compound  case  functional  remark  result
baddeleyite-type hafnium(IV) oxide  defect pair of a Sn atom occupying a Hf lattice site and a Sn atom occupying a Hf lattice site, charge +1, spin 1/2, about C1 symmetry, nucleus: O with 2 Sn at 2.05 to 2.10 Å and 1 Hf at 2.10 Å, 2.7 Å from the atom with the most spin  HSE06  -  isotropic ¹⁷O hyperfine coupling a -5.16 MHz; axial ¹⁷O hyperfine coupling b (A∥ = a + 2b) -7.70 MHz; net spin on the atom (in its Voronoi cell) 0.041 electrons; net s spin on the atom (in its PAW sphere) 0.001 electrons; net p spin on the atom (in its PAW sphere) 0.038 electrons
theta-aluminum(III) oxide  defect pair of a Mg atom occupying an Al lattice site and a Hf atom occupying an Al lattice site, charge +1, spin 1/2, on the Al site with 6 O at a mean 1.93 Å and the Al site with 6 O at a mean 1.93 Å, about C1 symmetry, nucleus: O with 2 Al at 1.73 Å and 1 Mg at 1.97 Å, 2.9 Å from the atom with the most spin  DD-PBE0 on HSE06 geometries  HSE06, which gave the structure, may spread the hole too far  isotropic ¹⁷O hyperfine coupling a -3.35 MHz; axial ¹⁷O hyperfine coupling b (A∥ = a + 2b) -3.27 MHz; quadrupole coupling eQVzz/h of ¹⁷O 3.40 MHz; net spin on the atom (in its Voronoi cell) 0.016 electrons